alpha-Al2O3, Cl_O–Zr_Al complex, in its lowest form at each charge; DD-r²SCAN (remark: the supercell may bias an open shell's anisotropy; not checked against measurements); linear strain dependence of the formation energy under in-plane biaxial tension on (001), defect charge +1, Fermi level pinned at the valence band edge: -590 meV/%; strain derivative of the defect formation energy for uniaxial stress along [100] (tensile strain positive), charge state +1, EF at the VBM, minimum over defect orientations: -236 meV/%; max ∂E_form/∂ε for [100] uniaxial stress, tension positive, maximum taken over orientations, charge state q = +1, εF = VBM: -188 meV/%